First-principles data

Crystal; Symmetry; System; Theory; Remark; ⁶⁹Ga principal hyperfine coupling constant (smallest in magnitude) [MHz]; ⁶⁹Ga principal hyperfine coupling constant (second largest in magnitude) [MHz]; Principal value of A(⁶⁹Ga) with the greatest magnitude [MHz]
wurtzite GaN; P63mc; Mn on Ga's site next to O on N's site, charge 0, spin 5/2, about Cs symmetry, nucleus: Ga with 4 N at 1.90 to 1.96 Å, 3.2 Å from the atom with the most spin; HSE06 hybrid DFT; the isotropic part lacks core polarization; 7.28; 7.99; 9.68